{"formula": "tetragonal cobalt palladium silicide (Co2PdSi2)", "sg": "P4/mbm", "case": "(100) surface plane, slab thickness = 13.2 Å", "xc": "DFT (PBEsol)", "calculated band gap [eV]": 0.0}
{"formula": "orthorhombic Ta-W-Ru compound Ta6W5Ru(001) surface", "sg": "Immm", "case": "slab thickness = 13.6 Å", "xc": "HSE06 hybrid DFT", "density of states within about 0.2 eV of the Fermi level [states/eV per atom]": 0.564}
{"formula": "orthorhombic iron silicide (Fe11Si)", "sg": "Cmmm", "case": "(010) surface plane, slab thickness = 11.8 Å", "xc": "MACE-MPA-0 (machine-learned potential)", "surface energy [J/m²]": 2.5}
{"formula": "BaPb3Se4", "sg": "P4/mmm", "xc": "HSE06 hybrid DFT", "lattice constant a [Å]": 4.457, "lattice constant c [Å]": 12.56, "density [g/cm³]": 7.152, "mean distance to the nearest neighbour [Å]": 3.077, "mean distance from Se to its 6 nearest neighbours [Å]": 3.148}
{"formula": "RhCoRu2Ni2", "sg": "Cm", "xc": "SOGGA", "density of states within about 0.4 eV of the Fermi level [states/eV per atom]": 1.472, "spin polarisation near the Fermi level [%]": -8.87, "largest spin moment on one atom [μB]": 1.491}
{"formula": "Cr3Si-type Mo3Sn", "xc": "HISS", "density of states within about 0.4 eV of the Fermi level [states/eV per atom]": 0.431}
{"formula": "hexagonal lanthanum tantalum silicide (LaTaSi3)", "sg": "P6_3/mmc", "case": "(11-20) surface plane, slab thickness = 9.3 Å", "xc": "DFT (PBEsol)", "density of states within about 0.2 eV of the Fermi level [states/eV per atom]": 0.710}
{"formula": "hexagonal tungsten titanium molybdenum telluride (W2TiMoTe8)", "sg": "P-6m2", "case": "neutral antisite titanium on the tungsten sublattice (Ti_W), supercell size: 36 atoms", "xc": "BEEF-vdW", "density of states within about 0.4 eV of the Fermi level [states/eV per atom]": 0.434}
{"formula": "Fr2Li2ZnHgSe4", "sg": "C222", "xc": "r2SCAN meta-GGA", "mean electron mass [electron masses]": 0.18}
{"formula": "triclinic K2Sn4Se5S3", "sg": "P1", "xc": "PET-MAD-S 1.6 (machine-learned potential)", "bulk modulus [GPa]": 17}
{"formula": "PdCuAsO", "sg": "P4/nmm", "case": "(100) surface, 7.8 Å film", "xc": "vdW-DF3-opt1", "work function [eV]": 5.2}
{"formula": "monoclinic scandium aluminum niobium oxide (Sc2AlNbO7)", "sg": "Cm", "case": "(010) surface plane, slab thickness = 4.4 Å", "xc": "HSEsol", "calculated smallest direct gap [eV]": 5.143}
{"formula": "orthorhombic Mn-Pt-Cu compound MnPt3Cu(110) surface", "sg": "Cmcm", "case": "slab thickness = 7.6 Å", "xc": "r²SCAN+rVV10", "remark": "not the ground state", "net moment [μB per atom]": 1.0}
{"formula": "tetragonal BaTiO3", "sg": "P4mm", "case": "Sc substituting for Ti, 1 in 8", "xc": "revM06", "remark": "doubtful", "net spin moment of the cell [μB]": 0.500, "largest spin moment on one atom [μB]": 0.087}
{"formula": "trigonal YSb4Te7", "sg": "P-3m1", "case": "niobium incorporated on the antimony sublattice (Nb_Sb) (6-fold site), sublattice concentration 1/12", "xc": "HSE06+D3(BJ)", "remark": "doubtful", "substitution energy [eV]": 0.3}
{"formula": "trigonal Au-Ag-Ga compound Au3Ag7Ga", "sg": "P3", "case": "nickel incorporated on the silver sublattice (Ni_Ag) (next to 7 Ag, 2 Au and 2 Ga), sublattice concentration 1/21", "xc": "HSE06 hybrid DFT", "density of states within about 0.4 eV of the Fermi level [states/eV per atom]": 0.243}